{"formula": "Ge-doped antipolar orthorhombic Pbca Hf0.5Zr0.5O2 with 6.25% of the cation sites occupied by Ge", "case": "in-plane lattice fixed to the polar phase's (111) plane at -2% biaxial strain, most stable orientation of this phase, one Hf15Zr15Ge2O64 special quasirandom structure", "xc": "r²SCAN+rVV10", "effective coordination number of Ge": 5.8, "mean bond length of Ge [Å]": 1.939, "effective coordination number of Hf": 6.8, "mean bond length of Hf [Å]": 2.123, "effective coordination number of Zr": 6.8, "mean bond length of Zr [Å]": 2.134}
{"formula": "InAs (F-43m) with Ge on 3.7% of the As sites (6.6×10²⁰ cm⁻³)", "case": "periodic array of neutral dopants, at the undoped r2SCAN+rVV10 lattice, no spin-orbit coupling", "xc": "TASK on r²SCAN geometries", "remark": "not checked against measurements", "band velocity relative to the undoped band's (corrected for the array's band folding, at the Fermi surface)": 1, "spectral weight kept by the unfolded band (at the Fermi surface) [%]": 83, "share of the band on Ge (at the Fermi surface) [%]": 11, "share of the band on the replaced atom before doping (at the Fermi surface) [%]": 2.8}
{"formula": "a free-standing (011) film of 5 cation layers cut from polar orthorhombic (Pca21) HfO2", "case": "polar axis c, bare", "xc": "r²SCAN+rVV10", "remark": "not checked against measurements; the k-mesh can miss a band edge", "ionisation energy (polarization's positive face) [eV]": 4.66, "ionisation energy (polarization's negative face) [eV]": 6.21, "electron affinity (polarization's positive face) [eV]": 1.72, "electron affinity (polarization's negative face) [eV]": 3.27, "computed band gap (counting any surface states) [eV]": 2.9}
{"formula": "cubic N1 Ti1", "sg": "Fm-3m", "case": "chlorine interstitial, ground-state site, Cl source gas: Cl2", "xc": "r²SCAN+rVV10 on rescaled r²SCAN geometries", "remark": "not checked against measurements; the small cell strains the interstitial, raising its energy", "solution energy (without zero-point energy) [eV]": 8.39, "solution energy (with zero-point energy from r2SCAN) [eV]": 8.44}
{"formula": "polar orthorhombic (Pca21) Hf0.5Zr0.5O2 with Be on 9.38% of the cation sites and compensating vacancies on 4.69% of the O sites", "case": "stress-free, one quasi-random Zr15Hf14Be3O61 cell", "xc": "LDA", "remark": "not checked against measurements", "lattice constant a [Å]": 5.178, "lattice constant b [Å]": 4.964, "lattice constant c [Å]": 5.026}
{"formula": "hydroxylated anatase TiO2(001), OH_t density = 4.7 nm⁻² (t = terminal)", "case": "reaction O-Ti(OiPr)3* + H2O → O-Ti(OH)(OiPr)2* + iPrOH (co-reactant's ligand exchange; following O-H* + Ti(OiPr)4 → O-Ti(OiPr)3* + iPrOH; the grafted Ti is bonded to one O and one OH of the surface), surface cell area 1.28 nm²", "xc": "r²SCAN+rVV10", "remark": "other bonds change too; the saddle covers only a later part of the step", "Ti-O distance at the transition state (a bond that the reaction forms) [Å]": 2.05, "H-O distance at the transition state (a bond that the reaction forms, shorter of two) [Å]": 0.97, "H-O distance at the transition state (a bond that the reaction forms, longer of two) [Å]": 1.19, "O-H distance at the transition state (a bond that the reaction breaks, shorter of two) [Å]": 1.23, "O-H distance at the transition state (a bond that the reaction breaks, longer of two) [Å]": 3.11, "Ti-O distance at the transition state (a bond that the reaction breaks) [Å]": 2.11}
{"formula": "Mo(110) (clean surface)", "case": "reaction [C5H14NSi]* + SiH2(NEt2)2 → NEt2* + [C5H14NSi]SiH2(NEt2)* (SiH2(NEt2)2 = bis(diethylamino)silane) at a full inhibitor layer of (dimethylamino)trimethylsilane (bound by SiMe3(NMe2) → SiC5H14N* + ½ H2; 2.0 per nm²), 1.54 nm² periodic slab, gas held at 10 Pa", "xc": "transition-state theory on optB88-vdW//r²SCAN+rVV10", "remark": "not checked against measurements; from a constrained structure, not a true saddle; with estimated vibrations", "log10 of the rate constant of the reaction from the adsorbed state in s⁻¹ (250 °C)": -21.4}
{"formula": "polar orthorhombic (Pca21) ZrO2 with Ce on 6.25% of the cation sites", "case": "stress-free, one quasi-random Zr30Ce2O64 cell, lowest unconstrained path found for polarization reversal in 32 formula units", "xc": "r²SCAN+rVV10", "remark": "not checked against measurements", "switching barrier [meV per formula unit]": 31.3}
{"formula": "clean GaAs(001)-c(4×4)α", "case": "neutral C atom on As's site, 1.28 nm² cell", "xc": "r²SCAN+rVV10", "remark": "this method missed its lab check; may include the trapping of the dopant's carrier", "segregation energy from the eighth atomic layer to the top atomic layer (negative if favourable) [eV]": 0.28, "segregation energy from the eighth atomic layer to the second atomic layer (a fourfold site) (negative if favourable) [eV]": -0.38, "segregation energy from the eighth atomic layer to the second atomic layer (a fourfold site next to two anions) (negative if favourable) [eV]": 0.26, "segregation energy from the eighth atomic layer to the second atomic layer (a threefold site) (negative if favourable) [eV]": 0.36, "segregation energy from the eighth atomic layer to the second atomic layer (a threefold site next to one anion) (negative if favourable) [eV]": 0.12, "segregation energy from the eighth atomic layer to the fourth atomic layer (negative if favourable) [eV]": -0.32}
{"formula": "Y-substituted polar orthorhombic Hf0.5Zr0.5O2 with Y on 6.25% of cation sites and 1.56% of the O sites vacant to compensate it", "case": "(111) film, in-plane biaxial strain 0%, a single quasi-random Hf15Zr15Y2O63 configuration", "xc": "PBEsol", "remark": "not checked against measurements", "mean static permittivity (at fixed strain)": 24.2, "static permittivity normal to the film (at fixed strain)": 23.9, "mean optical permittivity": 5.24, "static permittivity along the long axis a (at fixed strain)": 21.1, "static permittivity along b (at fixed strain)": 26.0, "static permittivity along the polar axis c (at fixed strain)": 25.6}
{"formula": "perovskite SrTiO3 with 1 Zr for Ti in 4 formula units", "case": "(001) film clamped to the lattice of SrMoO3, space group P1", "xc": "r²SCAN+rVV10", "remark": "not checked against measurements; for one orientation of the dopants", "strain energy relative to the stress-free cell [meV per formula unit]": 5.0, "mean in-plane stress (positive if tensile) [GPa]": 1.5, "imposed biaxial strain (positive if tensile) [%]": 0.21}
{"formula": "W on Ga's site with added F near the interface of amorphous Al2O3 on amorphous InGaZnO4", "case": "0.5 Å into the amorphous InGaZnO4 from interface 1", "xc": "HSE06", "remark": "one site in one model; includes a wider rearrangement of the stack; not checked against measurements", "passivation reaction energy (negative if exothermic) exchanging atoms with F2 molecules (Fermi level at mid-gap of amorphous InGaZnO4) [eV]": -1.89, "passivation reaction energy (negative if exothermic) from HF, releasing 1/2 H2 (Fermi level at mid-gap of amorphous InGaZnO4) [eV]": 1.01}
{"formula": "absorbed moisture (a single H2O, molecular or as two -OH groups) in amorphous indium-gallium-zinc oxide with a metal atom ratio of 1:4:1", "case": "at a site beside a void where it rests at charge 0 as two hydroxyls, with O bonded to Ga at 1.90 Å, Zn at 2.08 Å, In at 2.38 Å, and O bonded to Zn at 1.96 Å, Zn at 2.11 Å, In at 2.28 Å", "xc": "HSE06 (relaxed in HSE06)", "remark": "a learned potential made the glass; not checked against measurements, and a related check on crystals missed; one site in one model; includes a lasting rearrangement of the glass", "energy as two hydroxyls less that as the whole molecule [eV]": -0.13}
{"formula": "I adsorbed on clean Pt(111), coverage 5.0 nm⁻²", "case": "surface unit cell of 0.80 nm²", "xc": "r²SCAN+rVV10", "remark": "r2SCAN+rVV10's magnetism here may be an artefact", "number of broken back bonds in the cell": 0.0}
{"formula": "α-cristobalite SiO2(101) with a single-silanol density of 4.9 nm⁻²", "case": "band of the Si-H stretch of SiH3 bonded to O (the higher in wavenumber of 2 such; 2 modes per cell) at the reacting site before the step O-SiH3* + H2O → O-SiH2(OH)* + H2 (earlier: SiH3(NiPr2) binds at O-H and loses NiPr2 as HNiPr2), 1.6 nm² supercell", "xc": "rev-vdW-DF2", "remark": "not checked against measurements", "infrared intensity (per cell, field normal to the surface) [km/mol]": 35}
{"formula": "the gas-phase dissociative ionization e⁻ + SiH2ClBr → SiHClBr⁺ + H + 2 e⁻", "xc": "r²SCAN-D4//ωB97X-D3(BJ)", "remark": "not checked against measurements", "thermochemical threshold energy at 0 K [eV]": 11.46}